Computed values

According to LAK on r2SCAN geometries, an O atom (bonded to 1 Ga and 2 Zn; 3.41 Å from the defect) at an O vacancy (charge 0; the missing O was bonded to 3 In and 1 Zn; nearest metals Zn at 1.6 Å, In at 2.0 Å, In at 2.3 Å, In at 2.5 Å and Zn at 3.0 Å) in amorphous InGaZnO4 (remark: such values missed their lab check; a learned potential made the glass) has a C_Q (e²qQ/h) of ¹⁷O of 3.36 MHz.